- tetragonal CaPd$_{5}$Si in P4/mmm: DFT (r2SCAN) absorptive part of the interband relative permittivity at 3 eV 12, absorptive part of the interband relative permittivity at 5 eV 7.2
- monoclinic Sr$_{2}$Rh$_{2}$As in C2/c: DFT (r2SCAN) absorptive part of the interband relative permittivity at 0.5 eV 24, absorptive part of the interband relative permittivity at 0.75 eV 32, absorptive part of the interband relative permittivity at 1 eV 32, absorptive part of the interband relative permittivity at 1.25 eV 24, absorptive part of the interband relative permittivity at 1.5 eV 19, absorptive part of the interband relative permittivity at 2 eV 17
- rhombohedral Pt$_{3}$Se$_{2}$ in R32: DFT (r2SCAN) absorptive part of the interband relative permittivity at 3 eV 9.9, absorptive part of the interband relative permittivity at 5 eV 6.8
- tetragonal CaRhAs$_{2}$ in P4/nmm: DFT (r2SCAN) absorptive part of the interband relative permittivity at 3 eV 7.4, absorptive part of the interband relative permittivity at 5 eV 5.2